Computed values

Calculations on the reaction Rh(cyclo[CH2CH2CHCHCH2CHCHCH])(acac)* → Rh(acac)* + cyclo[CH2CH2CHCHCH2CHCHCH]* on Rh(211) (acac: acetylacetonate) with rev-vdW-DF2 yield a length of the breaking Rh-C bond in the transition state of 2.54 angstrom, a magnitude of the TS imaginary frequency with the slab atoms held fixed of 44 1/cm, a Bader charge on the adsorbate in the transition state (net) of -0.50 e and a zero-point vibrational energy correction to the forward reaction barrier of -0.02 eV.
Calculations on a freestanding (101)-oriented rutile TiO2 (P42/mnm) film 6 cation layers thick (2×1 periodicity, peroxide formed by adding 2 O to each face per 50 Å² cell) with r2SCAN on r2SCAN+rVV10 geometries (remark: not checked against measurements; these methods wrongly put other TiO2 phases below rutile) yield a 0 K formation energy E_f relative to bulk rutile (P42/mnm) and O2(g) of 373.8 meV per cation.
Calculations on Pca21-phase ZrO2 containing Ge on 12.5% of the cation sites, the dopants grouped on adjacent sites (σ = 0, Zr28Ge4O64 supercell) with LDA (remark: not checked against measurements) yield a direction-averaged optical permittivity of 5.40.
Calculations on S on O's site next to Sn on Si's site in α-quartz SiO2 in P3221 (charge 0, atom: O with 1 Si at 1.62 Å and 1 Sn at 1.92 Å, 1.9 Å from the defect) with HSE06 ΔSCF on r2SCAN geometries (remark: such values missed their lab check) yield an O 1s XPS chemical shift relative to the defect-free host of -0.62 eV.
With r2SCAN, we obtain for the Σ33 (441)[1-10] symmetric tilt grain boundary in CsCl-type IrAl (remark: not checked against measurements) an E_GB of 1.497 J m-2 and an excess volume per unit interface area of 0.45 angstrom.
Calculations on SiH4/c-TaN(100), clean surface, distorted (non-dissociative adsorption, θ = 0.65 nm⁻²) with RPA@PBEsol//r2SCAN+rVV10 (remark: not checked against measurements; distant slab atoms move, so it may depend on the cell's size; the thin slab distorts; the surface is metastable, as it has a lower form; at best metastable, as a reacted form is lower in r2SCAN+rVV10) yield an adsorption energy, negative when adsorption is favourable of -0.83 eV.
With r2SCAN+rVV10//rev-vdW-DF2, we obtain for HCl(ads) → Cl(ads) + H(ads) on Ru(0001) with 7.9 Cl atoms per nm² preadsorbed (surface cell area 1.02 nm²) (remark: the same calculation in rev-vdW-DF2 missed its lab check on clean surfaces' barriers; it binds differently on the clean surface; the clean surface's value is doubtful) a transition-state energy relative to that on the clean surface, both referenced to the gas phase of 0.54 eV.
With rev-vdW-DF2, we obtain for the surface reaction Ir(acac)(CO)(ads) → Ir(CO)(ads) + acac(ads) on Ir(111) (acac: acetylacetonate) (remark: this method missed its lab check; the saddle has no imaginary mode on a rigid slab) an E_TS − E_IS, with the adsorbed reactant as initial state of 0.75 eV.
With ωB97M-V//ωB97X-D3(BJ), we obtain for the gas-phase dissociation BHEt2⁺ → BEt2⁺ + H (remark: not checked against measurements) a D(0 K) of 0.63 eV.
Calculations on a surface O atom (bonded to H and 3 La, and to Hf of the adsorbate; donating an H bond to N; 0.1 Å below the adsorbate-free surface's top heavy atom) beside the adsorbed product of the step O-H* + Hf(NMe2)4 → O-Hf(NMe2)3* + HNMe2 on hydroxyl-terminated hexagonal La2O3(0001) with a surface OH density of 10.0 nm⁻² (0.83 nm⁻² coverage) with r2SCAN ΔSCF on r2SCAN+rVV10 geometries (remark: its lab check passed, but had no case like this; one of several forms of this termination; the surface is metastable, as it has a lower form; the substrate's O line converged slowly; the product may have lower forms) yield an initial-state term of ΔE_B(O 1s) relative to the substrate line of 1.02 eV.
Calculations on rocksalt MgO with 1 Mg replaced by Be in a supercell of 16 formula units ((111) epitaxial film at a biaxial misfit strain of 0%, R3m phase, pseudocubic axes chosen so that a ≤ b ≤ c) with LDA (remark: not checked against measurements; includes local shifts around the defects) yield an average polar displacement of Mg along a of 0.016 angstrom, a polar displacement parallel to b averaged over magnesium sites of 0.016 angstrom, a mean polar off-centring of magnesium along the c axis of 0.016 angstrom and an ionic polarization calculated from formal charges of 10.5 μC/cm2.
Calculations on the gas-phase silylation Al(CH3CH(CH3)O)(CH3)2 + Si2H6 → Al(SiH3)(CH3)2 + SiH3OCH(CH3)2 with transition-state theory with Eckart tunneling on ωB97M-V//ωB97X-D3(BJ) (remark: not checked against measurements) yield a log10 of the per-collision reaction probability at 100 °C in the high-pressure limit of -13.1, a log10 of the per-collision reaction probability at 200 °C in the high-pressure limit of -11.7, a log10 of the per-collision reaction probability at 300 °C in the high-pressure limit of -10.8 and a log10 of the per-collision reaction probability at 400 °C in the high-pressure limit of -10.1.
Calculations on Mo in Im-3m (tensile axis [100], superimposed isotropic tension held at 2 GPa, remaining stresses relaxed, with the hydrostatically expanded crystal as the stress and strain reference) with r2SCAN yield a lowest phonon frequency at 12.5% tensile strain (small-supercell wavevectors, translational modes excluded, negative if imaginary) of 1.10 THz.
Calculations on the reaction Ni(Me-amd)* → Ni* + Me-amd* on Al/Ni-terminated NiAl(110) precovered with 5.3 Al(CH3) per nm² (0.94 nm² cell, Me-amd: N,N'-dimethylacetamidinate) with r2SCAN+rVV10//rev-vdW-DF2 (remark: the same calculation in rev-vdW-DF2 missed its lab check on clean surfaces' barriers; an adsorbed state may be short-lived; the saddle has no imaginary mode on a rigid slab) yield an E_TS − E_IS, with the adsorbed reactant as initial state of 0.52 eV and a reverse activation barrier from the separately adsorbed products of 1.10 eV.
Calculations on Lu3Ni2Ge3 in Cmcm (crystal structure from r²SCAN, cell edges a, b, c in order of increasing length) with PBEsol yield a product of bulk resistivity and electron mean free path for current along a, with constant mean free path of 20.9 ×10⁻¹⁶ Ω m², a resistivity–mean free path product for transport along b, constant-λ approximation of 27.3 ×10⁻¹⁶ Ω m², a (ρ₀λ)_c, constant mean free path of 44.1 ×10⁻¹⁶ Ω m² and a product of bulk resistivity and electron mean free path ρ_0λ (constant λ, conductivity averaged over directions) of 28.0 ×10⁻¹⁶ Ω m².
With RPBE-D3//r2SCAN+rVV10, we obtain for N2 on unpassivated Cu2O(111) (non-dissociative adsorption, θ = 0.81 nm⁻²) (remark: distant slab atoms move, so it may depend on the cell's size; the surface is metastable, as it has a lower form) an adsorption energy, negative when adsorption is favourable of -0.57 eV.
Calculations on a substrate-free HfO2 film with a thickness of 6 cation layers, cut parallel to the (001) plane of the polar Pca21 crystal (polar axis along c, 2 × (O → 2 F) per face per 26 Å² cell, face polarity as cut) with r2SCAN on r2SCAN+rVV10 geometries (remark: not checked against measurements; the film left that phase as it relaxed, and what it became depends on the search; rough, as the bare film leaves this phase) yield a reaction energy relative to the bare film per O replaced by 2 F, consuming HF and releasing H2O (negative if favorable) of -2.610 eV.
Calculations on the Si adatom on Si/Ti-terminated C49 TiSi2(001) (ideal cut) with PBEsol + transition-state theory with r2SCAN vibrations (remark: the same calculation in r2SCAN missed its lab check on pure metals' adatoms; this ideal face wouldn't be stable in equilibrium) yield a log10 of the defect diffusivity along [100] in cm²/s at 300 °C of -5.9.
Calculations on the gas-phase reaction [Sn(NMe2)2]2 → 2 Sn(NMe2)2 with CCSD(T)//PBE0-D3(BJ) (remark: not checked against measurements) yield a heat of dissociation at 298 K of 140.2 kJ/mol.
With r2SCAN, we obtain for the Ga–vacancy complex (Ga_Al–V_N) in wurtzite AlN (charge -1, atom: Ga with 3 N at 2.01 to 2.04 Å, part of the defect) (remark: the vacancy's electrons may be shared out unevenly) a Ga Bader charge q (ground state) of 0.47 e.
With r2SCAN, we obtain for the bcc Mo(110) / 3 atomic planes of N-terminated rock-salt TiN(111) / bcc W(110) junction (from bottom to top, 10:9:10 cell coincidence, strain no more than 1.1%, close-packed rows aligned) (remark: an idealized interface) a net charge per unit area of the bottom Mo from Bader analysis of 9.5 e/nm², a TiN net Bader charge per unit interface area of -20.0 e/nm² and a Bader charge transfer per unit area, top W (positive when this W donates electrons) of 10.6 e/nm².
Calculations on the reaction PCl3 → PCl2* + Cl* (opening one of the surface's Si-Ge bonds) on 2×1 reconstruction of the Si0.5Ge0.5 (100) surface terminated with one chlorine per dimerized atom (in-plane cell area 1.22 nm², pressure of the gas 10 Pa) with transition-state theory on r2SCAN+rVV10 (remark: this method missed its lab check on sticking probabilities; one random arrangement of the alloy; the product can fall back, so it assumes a further step that takes 1 s) yield a log₁₀ of the net reaction rate per surface site (s⁻¹) at 150 °C, side reactions ignored of -22.4, a log₁₀ of the net reaction rate per surface site (s⁻¹) at 250 °C, side reactions ignored of -20.6, a log₁₀ of the net reaction rate per surface site (s⁻¹) at 350 °C, side reactions ignored of -19.3 and a log₁₀ of the net reaction rate per surface site (s⁻¹) at 450 °C, side reactions ignored of -18.4.
With HSE06 (relaxed in HSE06), we obtain for H at an interstitial site in amorphous In-Zn oxide (In:Zn = 2:1 at. ratio) (168-atom model no. 3) (remark: a learned potential made the glass; not checked against measurements; the RPA puts such levels lower in energy) a conduction band minimum minus the (+1/-1) transition level from the lowest formation energy over sites in each charge state (only the hydride included for -1) of -1.38 eV and an E_CBM − ε(+1/-1), each charge state in its own ground-state site of -0.79 eV.
With r2SCAN+rVV10, we obtain for an isolated Ir atom adsorbed on the clean α-MoO3(010) surface (no reaction with the surface) (remark: this method missed its lab check) an energy gain on adsorption of an isolated atom, E(slab) + E(free atom) − E(adatom/slab) of 4.30 eV.
With HSE06 on r2SCAN geometries, we obtain for an In atom (bonded to 5 O; 3.69 Å from the defect) at interstitial H (charge +1; as a hydroxyl; nearest metals In at 2.6 Å, In at 2.6 Å, In at 3.0 Å, In at 3.1 Å and In at 3.2 Å) in In-Ga-Zn oxide (amorphous, 10:1:1 metal atomic ratio) (remark: such values missed their lab check, which had only other elements; a learned potential made the glass; includes a lasting rearrangement of the glass) a ¹¹⁵In NMR quadrupolar coupling parameter C_Q of 321 MHz.
With ωB97M-V//ωB97X-D3(BJ), we obtain for the gas-phase reaction e + ZrI → Zr⁺ + I + 2e (remark: not checked against measurements; includes a large, rough spin-orbit shift; a ground state's spin is unsure; an atom's spin-orbit lowering may be too small) a reaction threshold energy from thermochemistry at 0 K of 9.67 eV.
Calculations on an O atom (neighbours Ga at 1.81 Å (which has 3 O), Ga at 2.04 Å (5 O), In at 2.19 Å (5 O); 2.83 Å from the defect) at an O vacancy (charge +1; the missing O was bonded to 4 Ga; nearest metals Ga at 1.9 Å, Ga at 2.3 Å, Ga at 2.3 Å, Ga at 2.4 Å and Ga at 3.2 Å) in amorphous indium gallium oxide with an atomic In:Ga ratio of 1:2 with LAK on r2SCAN geometries (remark: a learned potential made the glass; this form is never the stable one in HSE06) yield a s-channel spin population in the atom's projector augmented-wave sphere of 0.004 electrons and a p-orbital spin population in the atom's PAW sphere of 0.072 electrons.
Calculations on H at an interstitial site in zircon-type HfSiO4 (total spin moment of 1 μB in the 0 charge state and 0 μB in the -1 charge state) with HISS (remark: one charge is never the lowest (negative U)) yield a ΔQ (0/-1) of 3.07 amu^½ Å and a max. atomic displacement, 0/-1 of 0.75 angstrom.
Calculations on a Zn atom (neighbours O at 1.93, 1.95, 1.99 and 2.01 Å; nearest metal Zn at 2.86 Å; 4.47 Å from the defect) at an O vacancy holding two H (charge +1; as two H on metals; the missing O was bonded to 2 Ga and 1 Zn; nearest metals Zn at 1.8 Å, Ga at 1.9 Å, Ga at 2.2 Å, Ga at 3.0 Å and Ga at 3.3 Å) in amorphous Ga-Zn oxide (Ga:Zn = 2:1) with HSE06 on r2SCAN geometries (remark: a learned potential made the glass; the structure isn't a minimum in HSE06; the isotropic part lacks core polarization; this form is never the stable one in HSE06) yield an isotropic part of the ⁶⁷Zn hyperfine interaction of -3.6 MHz, a smallest-magnitude ⁶⁷Zn A-tensor principal component of -1.5 MHz, an intermediate-magnitude principal value of the ⁶⁷Zn hyperfine tensor of -4.1 MHz and a largest-magnitude ⁶⁷Zn A-tensor principal component of -5.0 MHz.
With PBEsol Born charges, we obtain for the cell's unreacted Si-H bonds (7, held in place) around the step Si-H* + HfCl4 → Si-HfCl3* + HCl on 4H-SiC(0001), with one H on each top Si atom (1.0 nm² cell) (remark: not checked against measurements; the product may have lower forms; rough, from few k-points) a total IR int. of their str. modes (after step, out-of-plane E-field) of 52 km/mol.
Calculations on interstitial Ni in NiSi in Pnma with r2SCAN + transition-state theory with r2SCAN vibrations (remark: this method missed its lab check on diffusion in compounds) yield a base-10 logarithm of the c-axis defect diffusivity in cm²/s at 300 °C of -18.4.
Calculations on the C–H complex (C_O–H_i) in baddeleyite (ZrO2) (O site (3 × Zr, 2.05–2.16 Å), q = +1) with r2SCAN yield an atoms-in-molecules (AIM) charge of one zirconium atom 2.8 Å from the defect's center of 2.63 e, an atoms-in-molecules (AIM) charge of one oxygen atom 2.9 Å from the defect's center of -1.31 e, an atoms-in-molecules (AIM) charge of one zirconium atom 3.0 Å from the defect's center of 2.66 e, an atoms-in-molecules (AIM) charge of one oxygen atom 3.0 Å from the defect's center of -1.36 e, an atoms-in-molecules (AIM) charge of one oxygen atom 3.1 Å from the defect's center of -1.34 e and an atoms-in-molecules (AIM) charge of one zirconium atom 3.2 Å from the defect's center of 2.66 e.